At the RPBE//r²SCAN+rVV10 level, the removal of one surface atom as SiI(g) on Si(100)-(2×1):H (one H on each dimer atom) with 6.8 H per nm² replaced by I (1.18 nm² surface cell) (remark: not checked against measurements; an upper bound) shows a minimum removal energy over the sites sampled, any ligands coming from the surface of 3.94 eV.
According to r²SCAN+rVV10, the removal of one surface atom as GeCl(g) on chlorine-terminated (100) surface of Si$_{0.5}$Ge$_{0.5}$ in the 2×1 reconstruction, each dimer atom singly capped, following adsorption of 1.6 oxygen atoms per square nanometer (1.23 nm² surface cell) (remark: not checked against measurements; a rebuilt layer, which a real surface needn't reach; an upper bound; one random arrangement of the alloy) has a minimum removal energy over the sites sampled, any ligands coming from the surface of 4.42 eV.